Calculated properties

At the Boltzmann equation in r2SCAN+U level, Ti2VO4 [Fdd2] (temperature: 900, grain: 50) shows a mean width of the phonons, as a share of their frequency, at 900 K by the Boltzmann equation in r2SCAN+U of 4.87 % and a share of the lattice thermal conductivity that is tunnelling between modes at 900 K by the Boltzmann equation in r2SCAN+U of 22.37 %.